| formula | space group | method | average electron effective mass [m0] |
|---|---|---|---|
| triclinic BeHgZn2Te2Se2 | P1 | r²SCAN | 0.12 |